When interstitial O near the interface of SiO2 with Al0.25Ga0.75N of either polarity (5.1 Å into the Al0.25Ga0.75N from interface 2, the N face, (000-1), of Al0.25Ga0.75N against SiO2, bonded to 2 Al + 2 Ga at charge +2, bonded to 3 Al at charge -2) is calculated with HISS (remark: one site in one model; a metastable level in HSE06; not converged with the cell's size; the same calculation in HSE06 missed its lab check), the ε(-1/-2) − E_VBM, Al0.25Ga0.75N is 2.57 eV.
When N_O near the Al2O3/Al0.25Ga0.75N(0001) interface (a-Al2O3/Al0.25Ga0.75N(0001) Ga-face, interface 1, 2.8 Å into the a-Al2O3, site bonded to 4 Al) is calculated with HSE (remark: one site in one model; includes a wider rearrangement of the stack; its depth differs with its charge; this method missed its lab check), the ε(+2/+1) − E_VBM, Al0.25Ga0.75N is 0.74 eV, the (+2/+1) charge transition level below the CBM of Al0.25Ga0.75N is 2.97 eV, the +2/+1 CTL referenced to the VBM of amorphous Al2O3 is 1.19 eV, the CTL (+2/+1) depth below the a-Al2O3 CBM is 4.25 eV, the ε(+1/-1) − E_VBM, Al0.25Ga0.75N is 1.58 eV and the (+1/-1) charge transition level below the CBM of Al0.25Ga0.75N is 2.13 eV.
We ran HISS on an N vacancy with added F near the interface of Si3N4 on the polar faces of Al0.25Ga0.75N (3.9 Å into the Al0.25Ga0.75N from interface 1, the metal face, (0001), of Al0.25Ga0.75N against Si3N4) (remark: one site in one model; the same calculation in HSE06 missed its lab check) and found that its ε(+2/0) − E_VBM, Al0.25Ga0.75N is 3.16 eV.